DFT results

formula, symmetry, method, remark, net magnetic moment μ [μB/atom]
Na2CaSc2S5, R3m, r²SCAN+rVV10, -, 0.0
YAuZn, "Imm2, no. 44", r²SCAN, -, 0.0
KCoO2, "P2_1, no. 4", r²SCAN+U, -, 0.0
Ba2NiFeO6, "R-3m, no. 166", PBE+U, the magnetic order is undecided, 0.4
NbGa2, "Cmcm, no. 63", r²SCAN, -, 0.0
alpha-Zr, -, GGA-PBE, -, 0.0
Li2Ni3IrO8, "C2/m, no. 12", r²SCAN+U, -, 0.1
BaP2, "P2_1/c, no. 14", r²SCAN+rVV10, -, 0.0